{"compound": "CrI3", "space_group": "R-3", "method": "r2SCAN+U+rVV10", "sizes of spin moments (with spin-orbit coupling, Cr) [μB]": 3.20, "net spin moment (with spin-orbit coupling) [μB per formula unit]": 3.02}
{"compound": "Hf3Co2Cu", "space_group": "P4/mmm", "method": "r2SCAN", "sizes of spin moments (with spin-orbit coupling, Hf) [μB]": 0.21, "sizes of spin moments (with spin-orbit coupling, Co) [μB]": 1.47, "net spin moment (with spin-orbit coupling) [μB per formula unit]": 1.42}
{"compound": "Fe4Ir2AlSi", "space_group": "P-4m2", "method": "r2SCAN", "sizes of spin moments (with spin-orbit coupling, Ir) [μB]": 0.33, "net spin moment (with spin-orbit coupling) [μB per formula unit]": 10.62}
{"compound": "CsU(AsO4)2", "space_group": "P-3m1", "method": "r2SCAN+U", "sizes of spin moments (with spin-orbit coupling, U) [μB]": 0.82}
{"compound": "Pu2Pt2In", "space_group": "P4/mbm", "method": "r2SCAN", "sizes of spin moments (with spin-orbit coupling, Pu) [μB]": 4.51}
{"compound": "NaTlTcBr6", "space_group": "P-31c", "method": "r2SCAN+rVV10", "sizes of spin moments (with spin-orbit coupling, Tc) [μB]": 2.18}
{"compound": "Tl3Y2PuSe6", "space_group": "C2/m", "method": "r2SCAN+rVV10", "sizes of spin moments (with spin-orbit coupling, Pu) [μB]": 4.64, "net spin moment (with spin-orbit coupling) [μB per formula unit]": 4.86}
{"compound": "WNi8Ir2", "space_group": "P-1", "method": "r2SCAN", "sizes of spin moments (with spin-orbit coupling, Ir) [μB]": 0.18, "net spin moment (with spin-orbit coupling) [μB per formula unit]": 1.42}